DFT results

Formula	Case	Theory	Remark	Dissociation energy at 0 K [eV]
N atom loss from gas-phase FCN⁻ to give CF⁻	parent molecule: cyanogen fluoride	ωB97M-V//ωB97X-D3(BJ)	not checked against measurements	7.15
gas-phase dissociation HfF4(NCMe)⁺ (rearranged) → HfF3(NCMe)⁺ + F	NCMe: acetonitrile	ωB97M-V//ωB97X-D3(BJ)	not checked against measurements	1.23
gas-phase dissociation Ru(cod)(CO)⁻ → Ru(CO)⁻ + cod	cod: 1,5-cyclooctadiene	ωB97M-V//ωB97X-D3(BJ)	not checked against measurements	2.39
fragmentation of gaseous PH2Cl⁺ to PHCl⁺ and a neutral H atom	-	ωB97M-V//ωB97X-D3(BJ)	not checked against measurements	2.56
bond cleavage in isolated Fe(C4H6)(CO)2⁻ giving Fe(C4H6)(CO)⁻ + CO	ligand: butadiene	ωB97M-V//ωB97X-D3(BJ)	not checked against measurements	1.75
the gas-phase dissociation Si(NEt2)(OMe)2⁺ → Si(NEt2)(OMe)⁺ + OCH3	-	ωB97M-V//ωB97X-D3(BJ)	not checked against measurements	5.10
gas-phase dissociation SiMe(SH)⁺ → SiMe + SH⁺	-	ωB97M-V//ωB97X-D3(BJ)	not checked against measurements	6.01
fragmentation of gaseous SbCl2I⁺ to SbCl2⁺ and a neutral I atom	-	ωB97M-V//ωB97X-D3(BJ)	not checked against measurements	0.78